{"formula": "Ca1 Sr1 Te4", "sg": "No. 125", "xc": "DFT (PBEsol)", "single-crystal elastic constant C33 [GPa]": 56.47, "single-crystal elastic constant C44 [GPa]": 22.35, "Poisson's ratio (Hill)": 0.265}
{"formula": "MgTiTa", "sg": "P4/nmm", "xc": "vdW-DF3-opt1", "single-crystal elastic constant C33 [GPa]": 85.10, "single-crystal elastic constant C44 [GPa]": 62.04, "Poisson's ratio (Hill)": 0.278}
{"formula": "Ge7 V10", "sg": "No. 162", "xc": "DFT (PBEsol)", "single-crystal elastic constant C33 [GPa]": 341.9, "single-crystal elastic constant C44 [GPa]": 89.73, "Poisson's ratio (Hill)": 0.263}
{"formula": "Hf2 P1 Se2", "sg": "No. 166", "xc": "rVV10", "single-crystal elastic constant C33 [GPa]": 62.20, "single-crystal elastic constant C44 [GPa]": 16.58, "Poisson's ratio (Hill)": 0.251}
{"formula": "Bi2 Ga1 Hf3 Zr3", "sg": "No. 189", "xc": "r2SCAN meta-GGA", "single-crystal elastic constant C33 [GPa]": 153.0, "single-crystal elastic constant C44 [GPa]": 66.47, "Hf6GaBi2–Zr6GaBi2 mixing energy (P-62m endmembers as reference) [meV per atom]": -46.70, "Poisson's ratio (Hill)": 0.276, "polycrystalline longitudinal sound velocity [km s⁻¹]": 4.226, "transverse wave speed c_T in a polycrystalline solid [km s⁻¹]": 2.351}
{"formula": "Ba8 La1", "sg": "No. 139", "xc": "DFT (PBEsol)", "single-crystal elastic constant C33 [GPa]": 13.33, "single-crystal elastic constant C44 [GPa]": 11.51, "Poisson's ratio (Hill)": 0.237, "polycrystalline longitudinal sound velocity [km s⁻¹]": 2.031, "transverse wave speed c_T in a polycrystalline solid [km s⁻¹]": 1.192, "elastic Debye temperature θ_D [K]": 104.2}
{"formula": "Ga2 Mg4 N1", "sg": "No. 141", "xc": "DFT (PBEsol)", "single-crystal elastic constant C33 [GPa]": 118.5, "single-crystal elastic constant C44 [GPa]": 64.42, "Poisson's ratio (Hill)": 0.181, "polycrystalline longitudinal sound velocity [km s⁻¹]": 6.278, "transverse wave speed c_T in a polycrystalline solid [km s⁻¹]": 3.917, "elastic Debye temperature θ_D [K]": 508.5}
{"formula": "As2 S1 Te2", "sg": "No. 166", "xc": "rVV10", "single-crystal elastic constant C33 [GPa]": 42.53, "single-crystal elastic constant C44 [GPa]": 17.37, "Poisson's ratio (Hill)": 0.251}
{"formula": "C2 P2 Ti1 V3", "sg": "No. 156", "xc": "DFT (PBEsol)", "single-crystal elastic constant C33 [GPa]": 412.6, "single-crystal elastic constant C44 [GPa]": 226.5, "Poisson's ratio (Hill)": 0.220, "polycrystalline longitudinal sound velocity [km s⁻¹]": 9.123, "transverse wave speed c_T in a polycrystalline solid [km s⁻¹]": 5.464, "elastic Debye temperature θ_D [K]": 806.8}
{"formula": "YRhAl5", "sg": "P4/mmm", "xc": "DFT (PBEsol)", "single-crystal elastic constant C33 [GPa]": 203.6, "single-crystal elastic constant C44 [GPa]": 70.29, "Poisson's ratio (Hill)": 0.228}
{"formula": "Ge1 O8 Si1 Sn1 Zr1", "sg": "No. 119", "xc": "DFT (PBEsol)", "single-crystal elastic constant C33 [GPa]": 444.6, "single-crystal elastic constant C44 [GPa]": 85.07, "Γ-point frequency of the computational cell's topmost phonon branch [1/cm]": 951.5, "Sn2SiGeO8–Zr2SiGeO8 mixing energy (I-4m2 endmembers as reference) [meV per atom]": -4.035, "Poisson's ratio (Hill)": 0.308, "polycrystalline longitudinal sound velocity [km s⁻¹]": 7.613}
{"formula": "Ga1 Rh3 Sc2", "sg": "No. 164", "xc": "DFT (PBEsol)", "single-crystal elastic constant C33 [GPa]": 271.7, "single-crystal elastic constant C44 [GPa]": 75.68, "Poisson's ratio (Hill)": 0.311, "polycrystalline longitudinal sound velocity [km s⁻¹]": 5.622, "transverse wave speed c_T in a polycrystalline solid [km s⁻¹]": 2.945, "elastic Debye temperature θ_D [K]": 397.0}
{"formula": "C1 N3 Nb2 Ta2", "sg": "No. 164", "xc": "DFT (PBEsol)", "single-crystal elastic constant C33 [GPa]": 491.8, "single-crystal elastic constant C44 [GPa]": 171.4, "Poisson's ratio (Hill)": 0.302}
{"formula": "In2 Nb1 Se6 Ta2", "sg": "No. 155", "xc": "DFT (PBEsol)", "single-crystal elastic constant C33 [GPa]": 88.03, "single-crystal elastic constant C44 [GPa]": 22.79, "Poisson's ratio (Hill)": 0.242, "polycrystalline longitudinal sound velocity [km s⁻¹]": 3.639, "transverse wave speed c_T in a polycrystalline solid [km s⁻¹]": 2.122, "elastic Debye temperature θ_D [K]": 246.8}
{"formula": "Ag5Al2", "sg": "R-3m", "xc": "DFT (PBEsol)", "single-crystal elastic constant C33 [GPa]": 194.7, "single-crystal elastic constant C44 [GPa]": 30.17, "Poisson's ratio (Hill)": 0.357, "polycrystalline longitudinal sound velocity [km s⁻¹]": 4.305, "transverse wave speed c_T in a polycrystalline solid [km s⁻¹]": 2.029, "elastic Debye temperature θ_D [K]": 267.9}
{"formula": "Co1 Ir1 Ta1", "sg": "No. 194", "xc": "HISS", "single-crystal elastic constant C33 [GPa]": 610.7, "single-crystal elastic constant C44 [GPa]": 143.7, "Poisson's ratio (Hill)": 0.286}
{"formula": "Se6 Sn2 Zr1", "sg": "No. 162", "xc": "rVV10", "remark": "doubtful: it relaxed to a cell whose proportions differ from the given one's by over 8%", "single-crystal elastic constant C33 [GPa]": 33.36, "single-crystal elastic constant C44 [GPa]": 7.41, "Poisson's ratio (Hill)": 0.326}
{"formula": "Fe1 La1 P2 Ru1", "sg": "No. 119", "xc": "DFT (PBEsol)", "single-crystal elastic constant C33 [GPa]": 119.2, "single-crystal elastic constant C44 [GPa]": 76.37, "Poisson's ratio (Hill)": 0.253, "polycrystalline longitudinal sound velocity [km s⁻¹]": 5.612, "transverse wave speed c_T in a polycrystalline solid [km s⁻¹]": 3.228, "elastic Debye temperature θ_D [K]": 421.3}
{"formula": "As8 Hf2 Ni3 Zr2", "sg": "No. 115", "xc": "DFT (PBEsol)", "single-crystal elastic constant C33 [GPa]": 194.5, "single-crystal elastic constant C44 [GPa]": 75.73, "Poisson's ratio (Hill)": 0.295}
{"formula": "RbCaF3", "sg": "P4/mbm", "xc": "DFT-LDA", "single-crystal elastic constant C33 [GPa]": 149.7, "single-crystal elastic constant C44 [GPa]": 23.50, "Poisson's ratio (Hill)": 0.295, "polycrystalline longitudinal sound velocity [km s⁻¹]": 5.284, "transverse wave speed c_T in a polycrystalline solid [km s⁻¹]": 2.851, "elastic Debye temperature θ_D [K]": 374.0, "lab value": "RbCaF3 (cubic perovskite, Pm-3m): longitudinal speed of sound 5.028 km/s (298 K, isotropic Hill average of measured single-crystal elastic constants, ultrasonic pulse), transverse speed of sound 2.821 km/s (298 K, isotropic Hill average of measured single-crystal elastic constants, ultrasonic pulse); RbCaF3 (perovskite (cubic), Pm-3m): Debye temperature 358.7 K (298 K, from elastic constants, from room-temperature elastic constants, Hill average, ultrasonic pulse); RbCaF3 (perovskite, Pm-3m): Poisson's ratio 0.27 (298 K, Hill average of measured single-crystal constants, ultrasonic pulse)"}
{"formula": "ZrZnGa2", "sg": "P4/mmm", "xc": "DFT (PBEsol)", "single-crystal elastic constant C33 [GPa]": 227.2, "single-crystal elastic constant C44 [GPa]": 74.74, "Poisson's ratio (Hill)": 0.230, "polycrystalline longitudinal sound velocity [km s⁻¹]": 5.359, "transverse wave speed c_T in a polycrystalline solid [km s⁻¹]": 3.175, "elastic Debye temperature θ_D [K]": 413.7}
{"formula": "Hf2 S1", "sg": "No. 164", "xc": "DFT (PBEsol)", "single-crystal elastic constant C33 [GPa]": 220.6, "single-crystal elastic constant C44 [GPa]": 99.76, "Poisson's ratio (Hill)": 0.312, "polycrystalline longitudinal sound velocity [km s⁻¹]": 4.454, "transverse wave speed c_T in a polycrystalline solid [km s⁻¹]": 2.329, "elastic Debye temperature θ_D [K]": 291.8}
{"formula": "Ba1 I6 In2 Sr1", "sg": "No. 146", "xc": "r2SCAN meta-GGA", "single-crystal elastic constant C33 [GPa]": 13.89, "single-crystal elastic constant C44 [GPa]": 4.74, "Poisson's ratio (Hill)": 0.396, "polycrystalline longitudinal sound velocity [km s⁻¹]": 2.058, "transverse wave speed c_T in a polycrystalline solid [km s⁻¹]": 0.852, "elastic Debye temperature θ_D [K]": 78.02}
{"formula": "Ga1 Sc1 Zn2", "sg": "No. 123", "xc": "HSE06 hybrid DFT", "single-crystal elastic constant C33 [GPa]": 125.2, "single-crystal elastic constant C44 [GPa]": 63.98, "Poisson's ratio (Hill)": 0.255}
{"formula": "Pd1 Rh4 V5", "sg": "No. 123", "xc": "DFT (PBEsol)", "single-crystal elastic constant C33 [GPa]": 406.9, "single-crystal elastic constant C44 [GPa]": 134.8, "Poisson's ratio (Hill)": 0.305}
{"formula": "As1 C1 Nb1 Zr1", "sg": "No. 164", "xc": "DFT (PBEsol)", "single-crystal elastic constant C33 [GPa]": 350.1, "single-crystal elastic constant C44 [GPa]": 175.4, "Poisson's ratio (Hill)": 0.229, "polycrystalline longitudinal sound velocity [km s⁻¹]": 7.022, "transverse wave speed c_T in a polycrystalline solid [km s⁻¹]": 4.161, "elastic Debye temperature θ_D [K]": 557.3}
{"formula": "Cu1 Hf1 Ti1", "sg": "No. 123", "xc": "DFT (PBEsol)", "single-crystal elastic constant C33 [GPa]": 170.7, "single-crystal elastic constant C44 [GPa]": 81.12, "Poisson's ratio (Hill)": 0.309, "polycrystalline longitudinal sound velocity [km s⁻¹]": 4.638, "transverse wave speed c_T in a polycrystalline solid [km s⁻¹]": 2.438, "elastic Debye temperature θ_D [K]": 319.0}
{"formula": "Mg1 Zn1 Zr4", "sg": "No. 123", "xc": "r2SCAN meta-GGA", "remark": "doubtful: it relaxed to a cell whose proportions differ from the given one's by over 8%", "single-crystal elastic constant C33 [GPa]": 95.66, "single-crystal elastic constant C44 [GPa]": 66.32, "Poisson's ratio (Hill)": 0.300, "polycrystalline longitudinal sound velocity [km s⁻¹]": 4.732, "transverse wave speed c_T in a polycrystalline solid [km s⁻¹]": 2.531, "elastic Debye temperature θ_D [K]": 301.1}
{"formula": "Sc3 Si2 Zn4", "sg": "No. 189", "xc": "r2SCAN meta-GGA", "single-crystal elastic constant C33 [GPa]": 185.7, "single-crystal elastic constant C44 [GPa]": 96.56, "Poisson's ratio (Hill)": 0.195, "polycrystalline longitudinal sound velocity [km s⁻¹]": 6.370, "transverse wave speed c_T in a polycrystalline solid [km s⁻¹]": 3.921, "elastic Debye temperature θ_D [K]": 506.8}
{"formula": "Ag1 Hg2 S4 Tl1", "sg": "No. 121", "xc": "DFT (PBEsol)", "single-crystal elastic constant C33 [GPa]": 69.73, "single-crystal elastic constant C44 [GPa]": 22.76, "Poisson's ratio (Hill)": 0.383}
{"formula": "Cu1 Ni3 Y2", "sg": "No. 194", "xc": "DFT (PBEsol)", "single-crystal elastic constant C33 [GPa]": 198.2, "single-crystal elastic constant C44 [GPa]": 39.30, "Poisson's ratio (Hill)": 0.326, "polycrystalline longitudinal sound velocity [km s⁻¹]": 4.971, "transverse wave speed c_T in a polycrystalline solid [km s⁻¹]": 2.525, "elastic Debye temperature θ_D [K]": 340.9}
{"formula": "Sc4RuAg3", "sg": "P4/mmm", "xc": "DFT (PBEsol)", "single-crystal elastic constant C33 [GPa]": 124.1, "single-crystal elastic constant C44 [GPa]": 47.96, "Poisson's ratio (Hill)": 0.332, "polycrystalline longitudinal sound velocity [km s⁻¹]": 4.776, "transverse wave speed c_T in a polycrystalline solid [km s⁻¹]": 2.397, "elastic Debye temperature θ_D [K]": 303.0}